DFT results

The (010) surface of PdNiGe2 [P21/m] (3.5 Å film) was studied in MACE-MPA-0 (machine-learned potential), where its surface energy γ equals 0.89 J m-2.

The (010) facet of VTa4C5 [#71] (film thickness 6.6 Å) was studied in PBE (remark: doubtful: it includes the strain energy of another functional's geometry), where its surface energy γ equals 1.53 J m-2.

The (100) facet of AlGa [#12] (film thickness 14.2 Å) was studied in PET-OMAD-S (machine-learned potential), where its surface energy γ equals 0.68 J m-2.

Within r2SCAN, the (110) facet of Sn2Ni2TiHf [#31] (film thickness 7.6 Å) is found to have a surface energy γ of 2.21 J m-2.

Within rSCAN, the (010) facet of Pt2GeSi [#31] (film thickness 11.6 Å) (remark: doubtful: it includes the strain energy of another functional's geometry) is found to have a surface energy γ of 1.32 J m-2.

The (100) surface of Mo2CSi [Pmn21] (4.5 Å film) was studied in SevenNet-0 (machine-learned potential), where its surface energy γ equals 2.44 J m-2.

The (110) facet of calcium carbide-I [#139] (film thickness 10.8 Å) was studied in r2SCAN, where its surface energy γ equals 0.46 J m-2.

Within r2SCAN, the (110) surface of AgPAsI [Pmm2] (11.0 Å film) (remark: doubtful: it includes the strain energy of another functional's geometry) is found to have a surface energy γ of -0.33 J m-2.

The (110) facet of AuPd [#129] (film thickness 8.1 Å) was studied in PBE, where its surface energy γ equals 1.27 J m-2.

The (001) facet of rocksalt cadmium oxide (film thickness 4.7 Å) was studied in MACE-MPA-0 (machine-learned potential), where its surface energy γ equals 0.54 J m-2. In experiments on CdO (Fm-3m), the mean surface energy is 0.5 J/m² (rough surface enthalpy from heat of dissolution of powder, heat of solution calorimetry).

The (10-10) facet of AlCrTiC [#164] (film thickness 10.3 Å) was studied in MACE-MPA-0 (machine-learned potential), where its surface energy γ equals 2.68 J m-2.

The (110) facet of CaF2-type platinum dialuminide (film thickness 16.8 Å) was studied in PBE, where its surface energy γ equals 1.33 J m-2.

Within PBEsol, the (010) facet of TiNb2HfC4 [#12] (film thickness 6.3 Å) is found to have a surface energy γ of 3.64 J m-2.

The (110) facet of NbO (niobium monoxide) [#221] (film thickness 4.0 Å) was studied in r2SCAN (remark: doubtful: it includes the strain energy of another functional's geometry), where its surface energy γ equals 2.88 J m-2.

The (100) surface of rutile TiO2 [P42/mnm] (11.6 Å film) was studied in MACE-MPA-0+D3(BJ) (machine-learned potential), where its surface energy γ equals 1.05 J m-2. Experiment gives TiO2 (rutile, P42/mnm) a mean surface energy of 2.2 J/m² (calorimetry).

Within r2SCAN, the (10-10) facet of CuAl2 [#164] (film thickness 14.7 Å) (remark: doubtful: it includes the strain energy of another functional's geometry) is found to have a surface energy γ of 1.24 J m-2.

Within PET-OMAD-S (machine-learned potential), the (11-20) surface of Hg2Zn3S4Se [R3m] (4.0 Å film) is found to have a surface energy γ of 0.25 J m-2.

Within RPBE, the (110) facet of AgNaO [#216] (film thickness 6.0 Å) (remark: doubtful: it includes the strain energy of another functional's geometry) is found to have a surface energy γ of 0.32 J m-2.

Within PBEsol, the (11-20) facet of CdMgSe2 [#160] (film thickness 6.5 Å) (remark: doubtful: it includes the strain energy of another functional's geometry) is found to have a surface energy γ of 0.45 J m-2.

The (100) facet of RuC2 [#59] (film thickness 3.8 Å) was studied in PET-MAD-S 1.6 (machine-learned potential), where its surface energy γ equals 3.24 J m-2.

Within SevenNet-l3i5 (machine-learned potential), the (11-20) facet of AlZn [#166] (film thickness 4.3 Å) is found to have a surface energy γ of 0.89 J m-2.

Within optB88-vdW, the (100) facet of Si2CGe [#115] (film thickness 15.6 Å) (remark: doubtful: it includes the strain energy of another functional's geometry) is found to have a surface energy γ of 0.66 J m-2.

The (10-10) facet of L11 CuNi (film thickness 4.2 Å) was studied in PBEsol (remark: doubtful: it includes the strain energy of another functional's geometry), where its surface energy γ equals 2.73 J m-2.

Within PET-OMat-S (machine-learned potential), the (110) facet of BiPb [#123] (film thickness 10.0 Å) is found to have a surface energy γ of 0.30 J m-2.